Calculated properties

Boltzmann equation in r2SCAN+U run on Ti2VO4 (space group C2/m), temperature: 300 (remark: without scattering by spins) finished: average lattice thermal conductivity at 300 K from the Boltzmann transport equation with r2SCAN+U = 18.97 W/(m·K), smallest eigenvalue of the κ_lat tensor (r2SCAN+U, T = 300 K) = 13.91 W/(m·K), r2SCAN+U anisotropy ratio (max/min) of the lattice thermal conductivity at 300 K = 1.59
Boltzmann equation in r2SCAN+U run on Mg4VO5 (space group R-3m), temperature: 300 (remark: without scattering by spins) finished: average lattice thermal conductivity at 300 K from the Boltzmann transport equation with r2SCAN+U = 26.34 W/(m·K), r2SCAN+U BTE phonon thermal conductivity κph in the direction of poorest heat conduction at 300 K = 17.80 W/(m·K), ratio of κph along the most conductive direction to that along the least conductive (300 K, Boltzmann equation, r²SCAN+U) = 1.72
Boltzmann equation in r2SCAN+U run on NiGeO3 (space group R-3), temperature: 300 (remark: without scattering by spins) finished: average lattice thermal conductivity at 300 K from the Boltzmann transport equation with r2SCAN+U = 18.06 W/(m·K), r2SCAN+U BTE phonon thermal conductivity κph in the direction of poorest heat conduction at 300 K = 16.45 W/(m·K), ratio of κph along the most conductive direction to that along the least conductive (300 K, Boltzmann equation, r²SCAN+U) = 1.15
Boltzmann equation in r2SCAN+U+rVV10 run on CoMoTeO6 (space group P2_12_12) (remark: without scattering by spins) finished: average lattice thermal conductivity at 300 K from the Boltzmann transport equation with r2SCAN+U = 2.60 W/(m·K)
Boltzmann equation in r2SCAN+U run on Gd3CuO6 (space group P-1), temperature: 300 (remark: without scattering by spins) finished: average lattice thermal conductivity at 300 K from the Boltzmann transport equation with r2SCAN+U = 3.36 W/(m·K), r2SCAN+U BTE phonon thermal conductivity κph in the direction of poorest heat conduction at 300 K = 2.92 W/(m·K), ratio of κph along the most conductive direction to that along the least conductive (300 K, Boltzmann equation, r²SCAN+U) = 1.26
Boltzmann equation in r2SCAN+U run on manganese orthotitanate spinel (space group Fd-3m), temperature: 300, grain: 50 (remark: without scattering by spins) finished: average lattice thermal conductivity at 300 K from the Boltzmann transport equation with r2SCAN+U = 11.06 W/(m·K), r2SCAN+U BTE phonon thermal conductivity κph in the direction of poorest heat conduction at 300 K = 11.06 W/(m·K), ratio of κph along the most conductive direction to that along the least conductive (300 K, Boltzmann equation, r²SCAN+U) = 1.00, average κ_lat (r2SCAN+U, 300 K, grain size 50 nm) = 5.2 W/(m·K)
Boltzmann equation in r2SCAN+U run on sodium cuprate(III) (space group C2/m), temperature: 300, grain: 20 finished: average lattice thermal conductivity at 300 K from the Boltzmann transport equation with r2SCAN+U = 18.45 W/(m·K), r2SCAN+U BTE phonon thermal conductivity κph in the direction of poorest heat conduction at 300 K = 5.88 W/(m·K), ratio of κph along the most conductive direction to that along the least conductive (300 K, Boltzmann equation, r²SCAN+U) = 6.77, mean relative phonon linewidth at 300 K (BTE, r2SCAN+U) = 1.85 %, off-diagonal share of the phonon thermal conductivity at 300 K in an r2SCAN+U BTE calculation = 1.16 %, average κ_lat (r2SCAN+U, 300 K, grain size 20 nm) = 8.77 W/(m·K)
Boltzmann equation in r2SCAN+U run on CuMgV2O7 (space group Cc), temperature: 300 (remark: without scattering by spins) finished: average lattice thermal conductivity at 300 K from the Boltzmann transport equation with r2SCAN+U = 1.57 W/(m·K), r2SCAN+U BTE phonon thermal conductivity κph in the direction of poorest heat conduction at 300 K = 1.10 W/(m·K), ratio of κph along the most conductive direction to that along the least conductive (300 K, Boltzmann equation, r²SCAN+U) = 1.82
Boltzmann equation in r2SCAN+U+rVV10 run on AlVSe2O8 (space group P2_1/c), temperature: 300 finished: average lattice thermal conductivity at 300 K from the Boltzmann transport equation with r2SCAN+U = 3.05 W/(m·K), smallest eigenvalue of the κ_lat tensor (r2SCAN+U+vdW, T = 300 K) = 1.92 W/(m·K), ratio of κph along the most conductive direction to that along the least conductive (300 K, Boltzmann equation, r²SCAN+U) = 2.06, average phonon linewidth-to-frequency ratio at 300 K from r2SCAN+U+vdW = 2.2 %, off-diagonal share of the phonon thermal conductivity at 300 K in an r2SCAN+U BTE calculation = 17.15 %
Boltzmann equation in r2SCAN+U run on Cu3MgFe2O8 (space group C2/m), temperature: 300 (remark: without scattering by electrons or spins) finished: average lattice thermal conductivity at 300 K from the Boltzmann transport equation with r2SCAN+U = 16.86 W/(m·K), smallest eigenvalue of the κ_lat tensor (r2SCAN+U, T = 300 K) = 13.48 W/(m·K), r2SCAN+U anisotropy ratio (max/min) of the lattice thermal conductivity at 300 K = 1.41
Boltzmann equation in r2SCAN+U run on Mg2VO3 (space group Immm), temperature: 300 (remark: without scattering by spins) finished: average lattice thermal conductivity at 300 K from the Boltzmann transport equation with r2SCAN+U = 34.35 W/(m·K), r2SCAN+U BTE phonon thermal conductivity κph in the direction of poorest heat conduction at 300 K = 30.76 W/(m·K), ratio of κph along the most conductive direction to that along the least conductive (300 K, Boltzmann equation, r²SCAN+U) = 1.26
Boltzmann equation in r2SCAN+U run on In3VO6 (space group Ia-3), temperature: 300 (remark: without scattering by spins) finished: average lattice thermal conductivity at 300 K from the Boltzmann transport equation with r2SCAN+U = 1.92 W/(m·K), smallest eigenvalue of the κ_lat tensor (r2SCAN+U, T = 300 K) = 1.92 W/(m·K), ratio of κph along the most conductive direction to that along the least conductive (300 K, Boltzmann equation, r²SCAN+U) = 1.00
Boltzmann equation in r2SCAN+U run on Sc2TiO5 (space group Cmcm), temperature: 300 finished: average lattice thermal conductivity at 300 K from the Boltzmann transport equation with r2SCAN+U = 10.09 W/(m·K), r2SCAN+U BTE phonon thermal conductivity κph in the direction of poorest heat conduction at 300 K = 8.85 W/(m·K), ratio of κph along the most conductive direction to that along the least conductive (300 K, Boltzmann equation, r²SCAN+U) = 1.24, mean relative phonon linewidth at 300 K (BTE, r2SCAN+U) = 2.36 %, off-diagonal share of the phonon thermal conductivity at 300 K in an r2SCAN+U BTE calculation = 6.71 %
Boltzmann equation in r2SCAN+U+rVV10 run on Sr2VBr6 (space group C2/m), temperature: 300 (remark: without scattering by spins) finished: average lattice thermal conductivity at 300 K from the Boltzmann transport equation with r2SCAN+U = 1.79 W/(m·K), r2SCAN+U BTE phonon thermal conductivity κph in the direction of poorest heat conduction at 300 K = 0.97 W/(m·K)
Boltzmann equation in r2SCAN+U run on GdTa3O9 (space group P2_1/m), temperature: 300 (remark: without scattering by spins) finished: average lattice thermal conductivity at 300 K from the Boltzmann transport equation with r2SCAN+U = 6.81 W/(m·K), smallest eigenvalue of the κ_lat tensor (r2SCAN+U, T = 300 K) = 4.99 W/(m·K), r2SCAN+U anisotropy ratio (max/min) of the lattice thermal conductivity at 300 K = 1.69
Boltzmann equation in r2SCAN+U run on Ca2TaMoO6 (space group P2_1/c), temperature: 300, grain: 50 (remark: without scattering by spins) finished: average lattice thermal conductivity at 300 K from the Boltzmann transport equation with r2SCAN+U = 6.42 W/(m·K), r2SCAN+U BTE phonon thermal conductivity κph in the direction of poorest heat conduction at 300 K = 6.13 W/(m·K), ratio of κph along the most conductive direction to that along the least conductive (300 K, Boltzmann equation, r²SCAN+U) = 1.10, average κ_lat (r2SCAN+U, 300 K, grain size 50 nm) = 3.7 W/(m·K)